First-principles data

- low-density amorphous InGaZnO4 (5.24 g/cm³), Zn atom (bonded to 3 O; to 4 O without the defect; 3.29 Å from the defect) at interstitial H (charge -1; as H on metal; nearest metals In at 1.9 Å, In at 2.1 Å, Ga at 3.1 Å, Zn at 3.3 Å and Zn at 3.5 Å): HSE06 on r2SCAN geometries (remark: such values missed their lab check; a learned potential made the glass; usually not the lowest form at this charge) QCC C_Q for Zn-67 47.2 MHz